Computed values

We ran LDA on ordered Pb2ZnS1.5Se1.5 [P3m1] and found that its volume per atom is 28.2 Å³/atom.